Simulation summary

With ωB97X-D3(BJ), we obtain for the saddle point for the gas-phase NbF5 + GeH4 → NbHF4 + GeH3F ligand-exchange reaction (on the singlet potential energy surface) a Nb···F separation in the bond undergoing cleavage of 2.07 Å, a Mayer bond order for the Nb-F bond being cleaved of 0.44, a Ge···H separation in the bond undergoing cleavage of 1.83 Å, a Mayer bond order for the Ge-H bond being cleaved of 0.33, a d(Nb–H) of the forming bond of 1.86 Å and a BO_Mayer(Nb–H) of the forming bond of 0.61. With ωB97X-D3(BJ), we obtain for the gas-phase proton-transfer reaction NbH2F3 + H2 → NbH3F2 + HF a R_Nb–F (reacting bond in reactant 1) of 1.86 Å, a Mayer bond order in reactant 1 of the Nb–F bond involved in the reaction of 0.97, a q_Hirshfeld(Nb) in the first reactant of 0.95 e, a length of the reacting H–H bond in the second reactant of 0.76 Å and a Mayer bond index of the reacting H–H bond of the second reactant of 1.00.